Calculated properties

Q: What does r2SCAN+rVV10 give for initially bare rutile GeO2(110), after adsorbing 2.8 HF per nm² (1.07 nm² cell) (remark: sensitive to the slab's thickness)?
A: The highest occupied level of the slab's upper half (relative to vacuum) is -8.25 eV and the lowest unoccupied level of the slab's upper half (relative to vacuum) is -5.01 eV.

Task: estimate the DFT-r2SCAN result for oxygen vacancy (V_O) in the vicinity of the Si4O5N2/Si(001) interface (0.8 Å into the amorphous Si4O5N2 from interface 1, total charge 0, reaction: among the atoms of Si-Si + HF, a step that breaks F-H and forms Si-F and Si-H) (remark: one path at one site in one model; a more direct path may be much lower; an end point may not be fully relaxed; may include a change elsewhere in the stack; more than one step, with one saddle converged; the path dips below its end; the products have a lower arrangement; not checked against measurements).
Answer: reverse barrier 3.12 eV

Q: What does r2SCAN molecular dynamics give for the oxygen recoil atom in InGaZnO4 (layered, Ga/Zn-ordered structure, axes b < a < c, bonded to 2 Ga and 2 Zn, 182-atom cell at 0 K, kicked along [1 -0.3 -0.75], 42° from pointing at a bonded neighbour, on a line that passes 0.3 Å from the O atom 2.6 Å ahead)?
A: The greatest kinetic energy of any other atom (after a recoil of 11.9 eV) is 3.2 eV, the greatest kinetic energy of any other atom (after a recoil of 14.3 eV) is 3.4 eV, the greatest kinetic energy of any other atom (after a recoil of 17.2 eV) is 2.7 eV and the greatest kinetic energy of any other atom (after a recoil of 20.6 eV) is 5.7 eV.

Task: estimate the LAK on r2SCAN geometries result for Li-doped ZnTe (F-43m, 6.25% of Zn sites substituted, 1.1×10²¹ cm⁻³) (periodic array of neutral dopants, at the undoped r2SCAN+rVV10 lattice, no spin-orbit coupling) (remark: not checked against measurements).
Answer: number of free holes per dopant 1

Q: What does r2SCAN+rVV10 give for O3/α-cristobalite SiO2(101) with 4.9 NH2 nm⁻² (coverage 0.61 per nm², intact) (remark: the surface is metastable, as it has a lower form; at best metastable, as a reacted form is lower in r2SCAN+rVV10)?
A: The shortest nonbonded distance from adsorbate O to surface N is 2.53 Å and the largest change in O-O bond length on adsorption is 0.025 Å.

Q: What does DFT-HSE06 give for a Cr_Si center in 3C-SiC (3C polytype, charge 0, spin 1, about Td symmetry, nucleus: C with 3 Si at 1.88 Å and 1 Cr at 1.95 Å, 1.95 Å from the atom with the most spin, mean of 4 alike)?
A: The isotropic ¹³C hyperfine coupling a is -22.9 MHz, the axial ¹³C hyperfine coupling b (A∥ = a + 2b) is -1.47 MHz, the net spin on the atom (in its Voronoi cell) is -0.066 electrons, the net s spin on the atom (in its PAW sphere) is -0.008 electrons and the net p spin on the atom (in its PAW sphere) is -0.052 electrons.

Task: estimate the rev-vdW-DF2 result for Mo(CH2CHCHCH2)(CH2CHCCH2)(ads) → Mo(CH2CHCHCH2)(ads) + CH2CHCCH2(ads) on O-covered Mo(110), initial O coverage 8.0 atoms nm⁻² (1.12 nm² cell) (remark: this method missed its lab check on clean surfaces' barriers; the layer rearranges into a higher form than its reference, and a lower one may exist; the clean surface was searched harder than the layer; DFT didn't follow the whole path; it binds differently on the clean surface).
Answer: energy of the transition state less that on the clean surface, both relative to the gas 2.66 eV

Task: estimate the LAK on r2SCAN geometries result for a Zn atom (bonded to 4 O; 2.46 Å from the defect) at interstitial H (charge -1; as H on metal; nearest metals Zn at 1.7 Å, Ga at 1.7 Å, Zn at 2.5 Å, Ga at 2.9 Å and Ga at 3.1 Å) in amorphous gallium-zinc oxide (5:1 Ga:Zn) (remark: such values missed their lab check; a learned potential made the glass; usually not the lowest form at this charge).
Answer: quadrupole coupling C_Q of ⁶⁷Zn 17.0 MHz

Q: What does r2SCAN-D4/SMD//B3LYP-D4 give for the oxidation of the Si-H bond of SiH3-H by H2O2 in aqueous HCl (3 further explicit waters, etchant at 1 mol/L, its parts already together, one-step oxidation) (remark: this method missed its lab check)?
A: The Gibbs energy of the reactant complex relative to the separated reactants (25 °C) is 27.8 kJ/mol, the Gibbs energy of the transition state relative to the separated reactants (Si-O forms, H-O forms, Si-H breaks, O-O breaks and H transfer, 25 °C) is 108.2 kJ/mol and the Gibbs energy of the product complex relative to the separated reactants (25 °C) is -410.2 kJ/mol.

Task: estimate the r2SCAN on r2SCAN+rVV10 geometries result for a surface O atom (bonded to 2 Hf; level with the adsorbate-free surface's top heavy atom) beside intact adsorbed SiMe2(NMe2)2 on pristine (001) facet of m-HfO2 (coverage 0.95 per nm²) (remark: the surface is metastable, as it has a lower form; a bond of the surface opens).
Answer: Bader charge of O (ground state) -1.25 e and Bader charge of O (with the core hole, counting its charge) -0.75 e

Task: estimate the transition-state theory with Eckart tunneling on r2SCAN-D4//ωB97X-D3(BJ) result for the gas-phase ligand exchange Cu(hfac)(vtms) + BH3 → CuH(vtms) + BH2OC(CF3)(CHC(CF3)(O)) (hfac: hexafluoroacetylacetonate, vtms: vinyltrimethylsilane, SiC5H12) (remark: not checked against measurements; overstated, as the saddle lies below the reactants).
Answer: log10 of the rate constant in cm³ molecule⁻¹ s⁻¹ (100 °C, high-pressure limit) -12.1, log10 of the rate constant in cm³ molecule⁻¹ s⁻¹ (200 °C, high-pressure limit) -11.0, log10 of the rate constant in cm³ molecule⁻¹ s⁻¹ (300 °C, high-pressure limit) -10.6 and log10 of the rate constant in cm³ molecule⁻¹ s⁻¹ (400 °C, high-pressure limit) -11.0

Task: estimate the PBEsol on HSE06 geometries result for the N_O–Sr_Zr center in monoclinic ZrO2 (P2_1/c) (charge +2, spin 1/2, on the O site with 3 Zr at a mean 2.09 Å, about C1 symmetry, nucleus: O with 4 Zr at 2.13 to 2.28 Å, 2.55 Å from the atom with the most spin).
Answer: isotropic ¹⁷O hyperfine coupling a -9.04 MHz, axial ¹⁷O hyperfine coupling b (A∥ = a + 2b) -3.65 MHz, quadrupole coupling eQVzz/h of ¹⁷O -1.06 MHz and net spin on the atom (in its Voronoi cell) 0.023 electrons

Q: What does DFT-HSE06 give for the F_O–Ti_Hf center in HfZrO4 (Pc) (polar orthorhombic phase, Hf and Zr in alternate (001) planes, charge 0, spin 1/2, on the O site with 2 Hf and 1 Zr at a mean 2.11 Å, about C1 symmetry, nucleus: O with 1 Ti at 2.10 Å, 2 Zr at 2.12 to 2.25 Å and 1 Hf at 2.21 Å, 2.1 Å from the atom with the most spin)?
A: The isotropic ¹⁷O hyperfine coupling a is 2.71 MHz, the axial ¹⁷O hyperfine coupling b (A∥ = a + 2b) is -2.19 MHz, the quadrupole coupling eQVzz/h of ¹⁷O is -0.85 MHz, the field-gradient asymmetry η is 0.42, the net spin on the atom (in its Voronoi cell) is 0.017 electrons and the net p spin on the atom (in its PAW sphere) is 0.002 electrons.

Q: What does r2SCAN ΔSCF on r2SCAN+rVV10 geometries give for an O atom (in a molecule with no bond to the surface; bonded to C and Hf; one of 4 alike) of intact adsorbed Hf(OtBu)4 on hydroxyl-terminated α-Al2O3(0001) at a bridging OH coverage of 15.3 nm⁻² (coverage 0.73 per nm²) (remark: its lab check passed, but had no case like this)?
A: The core-level O 1s binding energy (from the vacuum level of the adsorbate-free surface, calibrated to one measured line) is 535.65 eV, the core-level O 1s binding-energy shift (relative to the substrate's own line) is 1.41 eV, the initial-state part of the O 1s shift (relative to the substrate's own line) is 1.40 eV and the final-state (screening) part of the O 1s shift (relative to the substrate's own line) is 0.01 eV.

Task: estimate the DFT-HSE06 result for a Zr atom (bonded to 5 O at 2.01 to 2.33 Å and 1 Hf at 3.63 Å; 1.9 Å from the defect's centre; 3.7 Å into the amorphous Hf0.5Zr0.5O2 from the interface) at an O vacancy (charge 0; 2.7 Å into the amorphous Hf0.5Zr0.5O2 from the interface) in a stack of amorphous Hf0.5Zr0.5O2/amorphous SiO2 heterostructure (remark: one small model of the interface).
Answer: intrinsic-atomic-orbital (IAO) charge of Zr (ground state) 1.32 e

Q: What does RPBE ΔSCF on r2SCAN+rVV10 geometries give for an F atom (in C4F5; bonded to C; F-C 1.30 Å) of reacted hexafluorobutadiene (split into F (on Ir) and C4F5 (on Ir and O)) on (111) surface of iridium with 25% of its fcc hollows occupied by oxygen in a 2×2 superstructure (coverage 0.98 per nm²) (remark: not checked against measurements; other products may be lower)?
A: The core-level F 1s binding-energy shift (relative to F bonded to C in gaseous C4F6, F-C 1.31 Å, after adding the adsorbate-free surface's work function) is -2.44 eV.

Task: estimate the DFT-r2SCAN result for an O atom (bonded to 1 Ga and 3 Zn; 3.26 Å from the defect) at interstitial H (charge -1; as a hydroxyl; nearest metals Ga at 2.4 Å, Zn at 2.5 Å, Ga at 2.7 Å, Zn at 2.8 Å and Ga at 2.9 Å) in amorphous gallium-zinc oxide (2:1 Ga:Zn) (remark: such values missed their lab check; a learned potential made the glass; metals trap two of the electrons; includes a lasting rearrangement of the glass; the sign means little, as η is near 1).
Answer: quadrupole coupling C_Q of ¹⁷O -2.06 MHz and field-gradient asymmetry η 0.95

Task: estimate the transition-state theory with Eckart tunneling on ωB97M-V//ωB97X-D3(BJ) result for the gas-phase abstraction Ru(MeCp)2 + H → Ru(cyclo[C(CH2)CHCHCHCH])(MeCp) + H2 (remark: not checked against measurements).
Answer: log10 of the reaction probability per collision (100 °C, high-pressure limit) -5.9, log10 of the reaction probability per collision (200 °C, high-pressure limit) -5.1, log10 of the reaction probability per collision (300 °C, high-pressure limit) -4.5 and log10 of the reaction probability per collision (400 °C, high-pressure limit) -4.0

Q: What does rev-vdW-DF2 give for CH3CHNCH3* on Al-terminated NiAl(100)?
A: The shortest bond from adsorbate C to surface Al is 2.09 Å, the shortest bond from adsorbate N to surface Al is 1.98 Å, the C-C bond length within the adsorbate is 1.52 Å and the longest C-N bond length within the adsorbate is 1.52 Å.

Q: What does r2SCAN+rVV10 give for In_2 on fully CH3-terminated Si(111) (one CH3 on each top Si atom) (lowest flat-lying form)?
A: The shortest In-In distance within the cluster is 3.02 Å, the shortest distance to a surface H atom is 2.88 Å, the net Bader charge on the cluster is 0.05 e, the net Hirshfeld spin moment on the cluster is 1.8 μB and the adhesion energy against the free cluster frozen in this shape (positive if bound) is 0.46 eV.

Task: estimate the DFT-r2SCAN result for F on O's site in amorphous Ga2O3 (Fermi level at the conduction band minimum, against ½F2 and ½O2) (remark: a learned potential made the glass; not checked against measurements).
Answer: standard deviation over sites of the formation energy (charge +1) 0.33 eV

Q: What does rev-vdW-DF2 give for the reaction Ru(acac)2(CO)2* → Ru(acac)2(CO)* + CO* on Al-terminated RuAl(100) (acac: acetylacetonate) (remark: this method missed its lab check; the barrier may be far too high, as the path may not begin at the reactant's lowest pose)?
A: The activation barrier from the adsorbed reactant is 2.31 eV.

Task: estimate the optB88-vdW//rev-vdW-DF2 result for CH3/Ru(0001) (methylcyclopentadienyl precoverage 1.9 nm⁻²) (1.59 nm² cell) (remark: the same calculation in rev-vdW-DF2 missed its lab check on clean surfaces).
Answer: adsorption energy (negative if bound) -2.20 eV

Q: What does DFT (LDA) give for a bilayer of WSiGeN4 (N-Si-N-W-N-Ge-N from the bottom) on MoSi2N4 in AbBcBbA CbBaBbC stacking (sites lettered from the bottom, anions in capitals, strained to a common lattice) (remark: not checked against measurements)?
A: The valence band maximum relative to the vacuum above is -5.822 eV and the conduction band minimum relative to the vacuum above is -4.472 eV.

Task: estimate the DFT-r2SCAN result for a Ga atom (bonded to 5 O; to 4 O without the defect; 2.58 Å from the defect) at an O vacancy holding one H (charge -1; as H on metal; the missing O was bonded to 2 In and 2 Ga; nearest metals In at 1.6 Å, In at 2.0 Å, Ga at 2.2 Å, Ga at 3.0 Å and Ga at 3.3 Å) in amorphous indium-gallium oxide (2:1 In:Ga) (remark: such values missed their lab check; a learned potential made the glass; it may ionize in a larger cell; metals trap two of the electrons, and in HSE06 such forms are almost never as stable as charge +1; includes a lasting rearrangement of the glass).
Answer: quadrupole coupling C_Q of ⁷¹Ga 28.4 MHz and field-gradient asymmetry η 0.45

Task: estimate the PBEsol on HSE06 geometries result for the La_Zr–N_O center in zircon (ZrSiO4) (charge +1, spin 1/2, about C1 symmetry, nucleus: La with 7 O at 2.29 to 2.47 Å and 1 N at 2.64 Å, part of the defect, 2.64 Å from the atom with the most spin) (remark: a lower, rearranged state exists; the isotropic part lacks core polarization).
Answer: isotropic ¹³⁹La hyperfine coupling a 22.9 MHz and axial ¹³⁹La hyperfine coupling b (A∥ = a + 2b) 28.4 MHz

Task: estimate the ωB97M-V//ωB97X-D3(BJ) result for the gas-phase ligand exchange Mo((CH3)3CN)2Cl2 + Al(CH3)3 → Mo((CH3)3CN)2(CH3)Cl + Al(CH3)2Cl (remark: not checked against measurements).
Answer: reaction enthalpy at 298 K -38.4 kJ/mol, Gibbs energy of reaction at 100 °C and 1 bar -41.5 kJ/mol, Gibbs energy of reaction at 200 °C and 1 bar -42.8 kJ/mol, Gibbs energy of reaction at 300 °C and 1 bar -44.2 kJ/mol and Gibbs energy of reaction at 400 °C and 1 bar -45.6 kJ/mol

Task: estimate the G0W0@ωB97X-D3(BJ)//ωB97X-D3(BJ) result for gaseous Ge(NH2)(dmamp) (name: amido(1-dimethylamino-2-methyl-2-propoxo)germanium) (remark: not checked against measurements).
Answer: binding energy of occupied level 25 (counted from the highest, with levels of like energy grouped) 28.9 eV and binding energy of occupied level 26 (counted from the highest, with levels of like energy grouped) 29.9 eV

Task: estimate the r2SCAN+rVV10 result for a shorted capacitor of polar (Pca21) HfO2 (001) between W(110) electrodes (8 cation planes thick, bcc W strained to fit the film, abrupt single-domain model, polarization counted from cubic fluorite, with 1/2 O removed and 1/2 N added for each outermost cation at its top interface, at the bottom electrode) (remark: this method missed its lab check; includes any change in the interface's bonding).
Answer: change in the electron barrier on polarization switching (pointing away from the electrode minus toward it) -0.63 eV and effective screening length -0.050 Å

Task: estimate the r2SCAN+rVV10 result for wurtzite AlN with 4.17% Zn on the cation sublattice and 4.17% O on the anion sublattice (stress-free, one quasi-random Al46Zn2N46O2 cell, uniform polarization reversal through the layered hexagonal structure) (remark: not checked against measurements).
Answer: switching barrier 224.8 meV per formula unit and energy of the reversed state relative to the start, with the dopants left in place -0.8 meV per formula unit

Q: What does DFT-PBEsol give for polar o-Hf0.25Zr0.75O2 with 6.25% of the cations replaced by Gd and 1.56% of the O sites left vacant as compensation (stress-free, one quasi-random Zr23Hf7Gd2O63 cell, single domain, axis 1 the long one and 3 along the polarization as counted from fluorite) (remark: not checked against measurements)?
A: The elastic constant C11 is 351 GPa, the elastic constant C22 is 361 GPa, the elastic constant C33 is 356 GPa, the elastic constant C23 is 122 GPa, the elastic constant C13 is 113 GPa and the elastic constant C12 is 143 GPa.

Task: estimate the TASK on r2SCAN geometries result for α-Ga2O3 (R-3c) with Nb at 3.12% of the Ga positions and a dopant density of 1.3 × 10²¹ /cm³ (periodic array of neutral dopants, at the undoped r2SCAN lattice, no spin-orbit coupling) (remark: not checked against measurements).
Answer: calculated mean energy of the majority-spin impurity band in the gap (above the valence band edge) 4.48 eV, calculated bottom of the majority-spin impurity band in the gap (above the valence band edge) 4.47 eV, calculated top of the majority-spin impurity band in the gap (above the valence band edge) 4.49 eV, filling of the majority-spin impurity band in the gap 100 %, share on Nb of the majority-spin impurity band in the gap 80 % and share on Nb's neighbors of the majority-spin impurity band in the gap 10 %